Computed values

| crystal | space group | case | method | remark | result |
|---|---|---|---|---|---|
| ferroelectric orthorhombic hafnia | - | fluorine-strontium pair (F_O–Sr_Hf) | PBE0 | the host may rearrange around F_O–Sr_Hf(+1) | pairing energy for F_O^{•} + Sr_Hf^{×} → (F_O–Sr_Hf)^{•} (isolated defects minus complex) 0.55 eV |
| Sr2SnO4 | P42/ncm | (001) surface, ending in 2 O over 2 Sr, from the bulk band edges | DFT-r2SCAN | - | IP 4.60 eV |
| MgBeSn2P4 | I-4 | (110) surface, ending in BeSnP2 over P, from the bulk band edges | DFT-HSE06 | - | IP 5.96 eV |
| AlZn2AgTe4 | No. 121 | tellurium vacancy defect (Vac_Te), defect formation energy minimized over growth conditions | r²SCAN+rVV10 with HSE06 band edges | - | formation energy (E_F = E_g/2) 2.42 eV |
| PtMg3 | No. 194 | (10-10) surface plane, terminated by a half layer of Mg, with Mg2Pt beneath | DFT-r2SCAN | - | outward displacement of the outermost Mg atoms relative to the slab centre -0.09 Å |
| Au2BaO4 | No. 88 | oxygen vacancy defect (Vac_O) | r²SCAN with HSE06 band edges | - | emission bandwidth at 300 K for hole capture by a center of charge -1 0.36 eV |
| Cu3Pd4Mg | No. 123 | (101) surface plane, terminated by 2 Pd, with 2 Cu beneath | DFT-r2SCAN | - | vacuum work function 4.68 eV |
| ZrMgN2 | No. 166 | small electron polaron | DFT-r2SCAN | no self-trapped carrier was found | trapping energy E_trap 0.00 eV |